Calculated properties

tetragonal Nb2SiO7 in #127; r²SCAN+rVV10; enthalpy of formation: -2.71 eV/atom